## tetragonal MgGeAs2 (I-42d), at 1 GPa
GGA-PBEsol results
average electron effective mass: 0.07 m_0

## WMo2S6, sheet
rev-vdW-DF2 results
average electron effective mass: 0.39 m_0

## hexagonal KSnAs (P6_3mc), -2% isotropic strain within the (10-10) plane
GGA-PBEsol results
average electron effective mass: 0.11 m_0

## monoclinic SrCaZr3O8 (Cm)
HSE results
average electron effective mass: 1.12 m_0